bixbyite In$_2$O$_3$, $\mathrm{Fe_{i}}$ defect, in the lowest form on its migration path | DFT (r2SCAN) (remark: a rival form or path lies close; the supercell may bias an open shell's anisotropy; not checked against measurements) | minimum principal component of the elastic dipole tensor, charge state +2, Fermi level at the valence band maximum (positive for expansion): 10.2 eV | intermediate principal value of the force dipole tensor (elastic dipole, positive for dilation of the crystal) in the +2 charge state, E$_F$ at the valence band top: 10.2 eV | largest principal value of the elastic dipole tensor in charge state +2 with the Fermi level at the VBM (positive for lattice expansion): 16.5 eV
initially bare wurtzite ZnO(10$\bar{1}$0) with 4.5 O/nm² each replaced by 2 Cl, removal of one surface atom as ZnCl2(g), 1.34 nm² cell | RPBE//r2SCAN+rVV10 (remark: not checked against measurements; a rebuilt layer, which a real surface needn't reach; an upper bound) | ΔE$_{rem}$ (minimum over sites found, any ligands supplied by the surface): 0.94 eV
amorphous Ga$_2$O$_3$ (a-Ga$_2$O$_3$), O atom (bonded to 3 Ga at 1.81 to 1.90 Å), defect-free, quenched sample 4 | r2SCAN with semicore states (remark: such values missed their lab check; a learned potential made the glass) | NQCC C_Q for ¹⁷O: 5.22 MHz
TiSi$_2$ (space group Fddd, #70), In diffusing interstitially, axes a < b < c | PBEsol on r2SCAN geometries (remark: not checked against measurements) | migration barrier E$_m$ (∥ [10$\bar{1}$]): 1.61 eV | migration energy for three-dimensional diffusion: 1.63 eV | dissolution energy of In at the rate-limiting saddle point (reference: bulk indium): 5.62 eV
the reactant complex of the gas-phase reaction HfCpCl3 + SiH3OSiOSiH3 → Hf(SiCl(OSiH3)2)CpCl2, singlet; second reactant: a molecular model of a twofold Si, which is a silylene; surface modeled: silica | ωB97X-D3(BJ) | entropy relative to the separated reactants at 298 K and 1 bar: -220.2 J/(mol K) | Hf–O bond length (additional bond between the reactants): 2.19 Å | Hf-O Mayer bond order (extra bond between the reactants): 0.42 | net charge of the first reactant fragment from Hirshfeld population analysis: 0.07 e
oxygen vacancy in TaN(001)/amorphous SiO$_2$/TaN(001) capacitor stack with 4.0 nm⁻² of additional oxygen, 2.0 Å from the electrode's outer plane at interface 2, at a site bonded to 1 Si + 1 Ta, 8.0×10¹³ per cm² | hybrid DFT (HSE06) (remark: one site in one model; not checked against measurements) | formation energy with E$_F$ at the electrode Fermi level, relative to O$_2$ molecules: 5.46 eV | segregation energy of this site's O to the nearer interface (negative = segregation favored): 2.16 eV
non-crystalline In–Ga–Zn oxide with [In]:[Ga]:[Zn] = 1:3:6, O atom (bonded to 4 Zn; 3.35 Å from the defect) at an O vacancy holding one H (charge +1; as H on metal; the missing O was bonded to 1 Ga and 3 Zn; nearest metals Zn at 1.8 Å, Zn at 1.9 Å, Zn at 2.3 Å, Ga at 2.8 Å and Zn at 3.3 Å) | LAK on r2SCAN geometries (remark: such values missed their lab check; a learned potential made the glass) | NQCC C_Q for ¹⁷O: 1.00 MHz
gaseous GeS⁺, doublet, cation of: germanium monosulfide | ωB97X-D3(BJ) | distance between the germanium and sulfur atoms: 2.148 Å
HfN (space group Fm$\bar{3}$m, #225), random distribution of Cl on the N sublattice, 12.0 per 100 lattice sites, or 24% of the N sites | LDA on PBEsol geometries (remark: the lattice partly rebuilt itself on relaxing; a cell changed shape, which a film might not allow; not fully relaxed) | DOS at E$_F$: 0.37 states/(eV atom)
tetragonal (P42/nmc) HfO2 with La on 3.12% of the cation sites, Gd on 3.12% of the cation sites and compensating vacancies on 1.56% of the O sites, stress-free, one quasi-random Hf30LaGdO63 cell | r2SCAN+rVV10 (remark: the tetragonal cell is distorted, and is tetragonal only on average) | mean Bader net atomic charge on lanthanum: 2.15 e | mean Bader net atomic charge on hafnium: 2.73 e | mean Bader net atomic charge on gadolinium: 2.22 e | mean Bader net atomic charge on oxygen: -1.37 e
adsorbed Pt monomer at a type-B step (triangular microfacet) on Cu(111) | transition-state theory on PBEsol with r2SCAN+rVV10's prefactor (remark: the same calculation in r2SCAN+rVV10 missed its lab check on barriers; the adatom is metastable, as it's lower once it enters or rearranges the surface) | per-path rate constant for interlayer hopping down the step at 25 °C: 2.8e-05 s⁻¹ | per-path rate constant for interlayer hopping down the step at 100 °C: 0.063 s⁻¹ | per-path rate constant for interlayer hopping down the step at 250 °C: 420 s⁻¹ | per-path rate constant for interlayer hopping down the step at 400 °C: 56000 s⁻¹
gaseous SeH(SMe), name: hydrido(methanethiolato)selenium | ωB97M-V//ωB97X-D3(BJ) | contribution of selenium 4p atomic orbitals to the molecular orbital holding the excess electron in the relaxed anion: 48 % | contribution of sulfur 3p atomic orbitals to the molecular orbital holding the excess electron in the relaxed anion: 46 % | root-mean-square (RMS) radius of the orbital occupied by the extra electron in the geometry-optimized anion: 2.2 Å